* GeSb4Se7 [P-3m1], +4.5% shear strain between [1-100] and [0001]: r2SCAN+rVV10 average nearest-neighbor distance 2.790 angstrom, minimum distance from Sb to its nearest neighbors 2.768 angstrom, longest Sb–neighbour distance in the first coordination sphere 3.001 angstrom
* cubic ordered VW0.5Mo0.5 [Fm-3m, cubic]: DFT (LDA) (remark: without LO-TO splitting) highest phonon wavenumber at q = 0 (without LO–TO splitting) 299 cm-1
* hexagonal molybdenum triselenide [P6322, hexagonal]: hybrid DFT (HSE06) softest optical mode frequency at q = 0 (negative if unstable) -147.4 cm-1
* α-AuO2F6, at a pressure of 3 GPa: HSE06+D3(BJ) computed energy band gap 2.2 eV